DFT results

r2SCAN+rVV10 gives CaMn2As2 (space group P-3m1) a crystallographic density Dx of 4.69 g/cm^3, a signed distance to the hull of all other phases (positive above) of -164 meV/atom and an energy of cohesion of 3.96 eV/atom.